Calculated properties

orthorhombic BaF2 (space group Pnma), (001) surface, 4.0 Å film | PBE | mean distance to the nearest neighbour 2.550 Å | distance between the film's outermost nuclei 2.439 Å | shortest distance between two atoms 2.542 Å
Nb2MoSi6 (space group C222), (001) surface, 13.1 Å film | PET-OMat-S (machine-learned potential) | surface energy 1.83 J/m2
(001) fcc Pd surface, 3.9 Å slab | PBEsol | mean distance to the nearest neighbour 2.690 Å | distance between the film's outermost nuclei 1.867 Å | shortest distance between two atoms 2.690 Å
orthorhombic Pt3SiGe (space group Cmcm) | r2SCAN | density of states within about 0.4 eV of the Fermi level 0.367 states/eV per atom